Compound	Functional	Remark	Step-edge diffusion hop rate per path along the lower side of the step at 25 °C [s⁻¹]	Step-edge diffusion hop rate per path along the lower side of the step at 100 °C [s⁻¹]	Step-edge diffusion hop rate per path along the lower side of the step at 250 °C [s⁻¹]	Step-edge diffusion hop rate per path along the lower side of the step at 400 °C [s⁻¹]
single Cu atom adsorbed at a close-packed step of Rh(100)	transition-state theory on RPBE with PBEsol's prefactor	the same calculation in r2SCAN+rVV10 missed its lab check on barriers	310000	8.6e+06	3.8e+08	3.2e+09